Task: estimate the PET-OMAD-S (machine-learned potential) result for monoclinic In5AlAs4Sb2 (space group Pm, #6).
Answer: transverse speed of sound in a polycrystal 2.094 km/s and elastic Debye temperature 225.7 K

Q: What does MACE-MPA-0 (machine-learned potential) give for tetragonal Hf8B5C3 (space group I4/mmm, #139)?
A: The transverse speed of sound in a polycrystal is 3.151 km/s and the elastic Debye temperature is 435.6 K.